| compound | space group | case | method | result |
|---|---|---|---|---|
| GeBi2Ga2Te7 | P3m1 | 3 GPa | r2SCAN+rVV10 | a-axis lattice constant 4.120 Å; mass density 7.495 g/cm^3; mean nearest-neighbor separation 2.886 Å; minimum first-shell coordination distance d_min of Bi 3.010 Å; largest Bi–ligand distance in the first coordination shell 3.205 Å; volumetric change -7.139 % |
| GeSiO4 | Cmmm | +1.2% strain applied along the [100] axis | DFT-PBE | a-axis lattice constant 6.200 Å; b lattice parameter 6.212 Å; c-axis lattice parameter 2.789 Å; mass density 5.093 g/cm^3; mean nearest-neighbor separation 1.830 Å; minimum first-shell coordination distance d_min of O 1.804 Å |
| InAlN2 | P3m1 | +1.5% strain applied along the [0001] axis | DFT-PBEsol | a-axis lattice constant 3.299 Å; c-axis lattice parameter 11.00 Å; mass density 5.439 g/cm^3; mean nearest-neighbor separation 1.979 Å; minimum first-shell coordination distance d_min of N 1.882 Å; largest N–ligand distance in the first coordination shell 2.197 Å |
| AgNiAsCl | R3m | -0.75% biaxial strain in the (0001) plane | DFT-PBEsol | a-axis lattice constant 3.239 Å; c-axis lattice parameter 22.67 Å; mass density 6.697 g/cm^3; mean nearest-neighbor separation 2.389 Å; minimum first-shell coordination distance d_min of Ni 2.303 Å; largest Ni–ligand distance in the first coordination shell 2.487 Å |
| Sn2PtSe6 | P-3m1 | 4.5 GPa | PBE+D3(BJ) | a-axis lattice constant 3.786 Å; c-axis lattice parameter 15.60 Å; mass density 7.770 g/cm^3; mean nearest-neighbor separation 2.639 Å; minimum first-shell coordination distance d_min of Se 2.516 Å; largest Se–ligand distance in the first coordination shell 2.700 Å |
| Ga6P5As | Pmm2 | - | DFT-PBE | a-axis lattice constant 3.923 Å; b lattice parameter 11.77 Å; c-axis lattice parameter 5.535 Å; mass density 4.212 g/cm^3; mean nearest-neighbor separation 2.390 Å; minimum first-shell coordination distance d_min of P 2.378 Å |
| In3GaTeSe3 | P3m1 | +1% strain applied along the [11-20] axis | PBE+D3(BJ) | a-axis lattice constant 4.047 Å; c-axis lattice parameter 16.50 Å; mass density 5.491 g/cm^3; mean nearest-neighbor separation 2.653 Å; minimum first-shell coordination distance d_min of In 2.619 Å; largest In–ligand distance in the first coordination shell 2.792 Å |
| Ni6GaAl | P4/mmm | at 3 GPa | DFT-PBEsol | a-axis lattice constant 3.507 Å; c-axis lattice parameter 7.018 Å; mass density 8.638 g/cm^3; mean nearest-neighbor separation 2.478 Å; minimum first-shell coordination distance d_min of Ni 2.478 Å; largest Ni–ligand distance in the first coordination shell 2.483 Å |